Simulation summary

We ran RPA@r²SCAN on Al1 Nb1 Ti1 W1 (No. 139) and found that its energy of mixing ΔE_mix (reference states: Ti2WAl and Nb2WAl, both in space group P4/mmm) is -24.55 meV/atom.